Formula  Space group  System  Functional  Density of states within about 0.4 eV of the Fermi energy [states/eV per atom]
Cu3Pt  Pm-3m, no. 221  Pb_{Pt}, substituted fraction x = 1/8  PBEsol  0.321